{"formula": "BiCaN", "sg": "Pbcm", "xc": "r2SCAN+rVV10", "theoretical band gap Eg [eV]": 0.00}
{"formula": "Y3IrS6", "sg": "Ia-3", "xc": "DFT-HSE06", "theoretical band gap Eg [eV]": 1.63}